Calculated properties

## gaseous MnCl(CO)4⁻, doublet, anion of: tetracarbonylchloromanganese
ωB97X-D3(BJ) results
largest C–Mn–Cl bond angle: 131 degrees